Task: estimate the r²SCAN result for tetragonal MgZr2Al (P4/mmm) (remark: metallic, and in good metals electrons carry most of the heat).
Answer: κ_e (Wiedemann–Franz, 300 K) 21 W/(m K), B/G 2.12, longitudinal sound velocity v_L 5.34 km/s, transverse sound velocity 2.88 km/s, Debye velocity 3.21 km/s, Debye temperature θ_D 347 K and minimum phonon thermal conductivity 0.81 W/(m K)

Task: estimate the r2SCAN + SOC result for monoclinic K2MoO3S (C2/m).
Answer: valence-band spin-splitting energy 0.00 meV, VB spin-splitting coefficient α 0.00 eV Å, spin-splitting energy ΔE (CB) 0.00 meV and conduction-band spin-splitting coefficient α 0.00 eV Å

Q: What does r²SCAN give for cubic AgSe2 (Pa-3)?
A: The CIELAB lightness L* is 52, the a* is -8, the b* value is -10 and the C* is 13.

Task: estimate the r2SCAN+rVV10 result for C16H30Si2 (P-1).
Answer: EFG tensor eigenvalue V_zz for Si 1.45 ×10²¹ V/m² and EFG asymmetry parameter η at the Si site 0.20

Task: estimate the r²SCAN result for tetragonal Ca2CoH5 (I4mm).
Answer: E_hull 21 meV per atom, cohesive energy per atom 3.13 eV atom⁻¹ and ρ_calc 2.79 g/cm³

Task: estimate the r2SCAN+rVV10 result for orthorhombic Sr2PdBi3 (Pmm2).
Answer: 4d-projected electron count per Pd site in the occupied bands 9.5, normalized first moment of the occupied Pd 4d projected density of states about E_F -2.66 eV, 6s-projected electron count per Bi site in the occupied bands 1.8, normalized first moment of the occupied Bi 6s projected density of states about E_F -10.78 eV, 6p-projected electron count per Bi site in the occupied bands 3.9 and normalized first moment of the occupied Bi 6p projected density of states about E_F -2.30 eV

Task: estimate the r2SCAN+U+rVV10 result for trigonal K3Cu2NiBr9 (P-3m1).
Answer: shortest Cu–Br distance 2.53 angstrom, shortest Ni–Br distance 2.53 angstrom and shortest K–Br distance 3.59 angstrom

Task: estimate the r²SCAN result for orthorhombic ordered SrMg0.5Zn0.5Pd (Ibam).
Answer: absolute value of the nuclear quadrupole coupling constant of magnesium 1.47 MHz, position of the highest-frequency peak in the magnesium NQR spectrum 0.399 MHz, EFG tensor eigenvalue V_zz for Pd -4.17 ×10²¹ V/m², EFG asymmetry parameter η at the Pd site 0.46, absolute value of the nuclear quadrupole coupling constant of palladium 66.5 MHz and position of the highest-frequency peak in the palladium NQR spectrum 19.2 MHz

Q: What does r²SCAN give for monoclinic Ca8Rh2Cu (Cm)?
A: The bulk resistivity times mean free path along the axis where the product is largest is 39.9 ×10⁻¹⁶ Ω m².

Q: What does r2SCAN+rVV10 give for AlAsO3 (R-3)?
A: The compression modulus is 57 GPa.

Task: estimate the r²SCAN result for anti-B-sesquioxide-type Mg3N2.
Answer: elastic constant C11 192 GPa, elastic constant C12 81.0 GPa, elastic constant C13 57.0 GPa, elastic constant C22 256 GPa, elastic constant C23 39.9 GPa and elastic constant C33 298 GPa

Task: estimate the r2SCAN+rVV10 result for triclinic C12H12Cl4N2Pd (P-1).
Answer: 2p-projected electron count per N site in the occupied bands 3.0, nitrogen 2p band centre (filled states only, valence band top at zero) -6.84 eV, 1s-projected electron count per H site in the occupied bands 0.6, hydrogen 1s band centre (filled states only, valence band top at zero) -6.56 eV, 4d-projected electron count per Pd site in the occupied bands 8.7 and palladium 4d band centre (filled states only, valence band top at zero) -1.48 eV